- Sr₂AlRuO₆ in #225: r2SCAN+rVV10 maximum local magnetic moment 1.48 μ_B, magnetization 0.00 T, E(lowest non-FM order) − E(FM) -85 meV per magnetic atom
- Fe₂CuAl₅ in #58: DFT (r2SCAN) maximum local magnetic moment 1.17 μ_B, magnetization 0.19 T, magnitude of the spin polarization at the Fermi level 99 %, E(lowest non-FM order) − E(FM) 12 meV per magnetic atom
- Gd₂NiO₄ in #139: DFT (PBE) maximum local magnetic moment 6.78 μ_B, magnetization 0.00 T, magnitude of the spin polarization at the Fermi level 0.0 %, E(lowest non-FM order) − E(FM) -12 meV per magnetic atom
- Mn₂FeS₃ in #182: DFT (r2SCAN) maximum local magnetic moment 4.21 μ_B, magnetization 0.00 T, E(lowest non-FM order) − E(FM) -191 meV per magnetic atom
- Li₂V(PO₄)F₂ in #1: r2SCAN+U (remark: the magnetic order is undecided) maximum local magnetic moment 1.54 μ_B, magnetization 0.24 T, E(lowest non-FM order) − E(FM) 0.0 meV per magnetic atom
- Ba₂Mn₃As₄ in #44: DFT (r2SCAN) maximum local magnetic moment 3.95 μ_B, magnetization 0.00 T, E(lowest non-FM order) − E(FM) -445 meV per magnetic atom
- Cs₂NiO₃ in #67: r2SCAN+rVV10 maximum local magnetic moment 1.78 μ_B, magnetization 0.00 T, E(lowest non-FM order) − E(FM) -352 meV per magnetic atom
- Be2MnF6 in C2: r2SCAN+U maximum local magnetic moment 4.11 μ_B, magnetization 0.51 T, E(lowest non-FM order) − E(FM) 0.0 meV per magnetic atom
- YCo5 in Cmmm: DFT (r2SCAN) maximum local magnetic moment 1.89 μ_B, magnetization 1.12 T, magnitude of the spin polarization at the Fermi level 65 % [expt.: YCo5 (CaCu5 type, P6/mmm): ordered moment 1.74 μB (for Co, neutron diffraction), saturation magnetisation 1.06 T (298 K)]
- Zr3TiCdAl2 in Pmmm: DFT (r2SCAN) maximum local magnetic moment 0.49 μ_B, magnetization 0.00 T, magnitude of the spin polarization at the Fermi level 0.0 %, E(lowest non-FM order) − E(FM) -11.2 meV per magnetic atom
- NaMn3Nb4O12 in Im-3: DFT (r2SCAN) maximum local magnetic moment 4.08 μ_B, magnetization 0.70 T, magnitude of the spin polarization at the Fermi level 18 %, E(lowest non-FM order) − E(FM) 13 meV per magnetic atom
- LiGdO₂ in #166: DFT (PBE) maximum local magnetic moment 6.78 μ_B, magnetization 0.00 T, E(lowest non-FM order) − E(FM) -10 meV per magnetic atom
- Mn3Co3Ga2C in P42/mmc: DFT (r2SCAN) maximum local magnetic moment 2.91 μ_B, magnetization 1.41 T, magnitude of the spin polarization at the Fermi level 19 %, E(lowest non-FM order) − E(FM) 25 meV per magnetic atom
- double perovskite La₂ZnRhO₆: DFT (PBE) maximum local magnetic moment 0.47 μ_B, magnetization 0.09 T, magnitude of the spin polarization at the Fermi level 94 %, E(lowest non-FM order) − E(FM) 8 meV per magnetic atom
- LiFeAs2O7 in P21: r2SCAN+U maximum local magnetic moment 4.03 μ_B, magnetization 0.00 T, E(lowest non-FM order) − E(FM) -15 meV per magnetic atom [expt.: LiFeAs2O7 (C2): ordered moment 4.28 μB (for Fe, incommensurate spiral structure, neutron powder diffraction)]
- CsCoSe₂ in #71: r2SCAN+rVV10 maximum local magnetic moment 2.26 μ_B, magnetization 0.00 T, E(lowest non-FM order) − E(FM) -45 meV per magnetic atom